- hexagonal gallium(III) nitride, complex of a F-for-N substitution and an O-for-N substitution, net charge +1 e: DFT (r2SCAN) net atomic charge from Bader analysis for one Ga atom 0.8 Å from the center of the defect 1.08 e, net atomic charge from Bader analysis for one Ga atom 1.9 Å from the center of the defect 1.23 e, q_Bader(Ga) averaged over 2 atoms 2.9 Å from the defect center 1.65 e, q_Bader(Ga) averaged over 2 atoms 3.2 Å from the defect center 1.66 e, net atomic charge from Bader analysis for one N atom 3.4 Å from the center of the defect -1.60 e, net atomic charge from Bader analysis for one N atom 3.5 Å from the center of the defect -1.60 e
- beta-Ga2O3 (space group C2/m), N on O's site next to interstitial Ga, charge +2, on the Ga site with 4 O at 1.84 to 1.87 Å and the O site with 3 Ga at 1.84 to 1.94 Å, atom: Ga with 1 N at 1.81 Å, 3 O at 1.85 to 1.90 Å and 1 Ga at 2.53 Å, part of the defect: DFT (r2SCAN) QTAIM atomic charge of Ga in the ground state 1.74 e
- a-InGaZnO4 with OH coverage of 6.9 nm⁻², surface Ga atom (bonded to 3 O, and to N of the adsorbate; 1.2 Å below the adsorbate-free surface's top heavy atom) beside the adsorbed product of the step O-Zr(NEtMe)3* + H2O → O-Zr(NEtMe)2(OH)* + HNEtMe (earlier: Zr(NEtMe)4 binds at O-H and loses NEtMe as HNEtMe), surface concentration Γ = 0.86 nm⁻²: r2SCAN on r2SCAN+rVV10 geometries (remark: one small patch, and a learned potential made the glass; the surface is metastable, as it has a lower form; the product may have lower forms) Q_Bader of Ga (ground state) 1.81 e, Q_Bader of Ga (final state, incl. core-hole charge) 2.17 e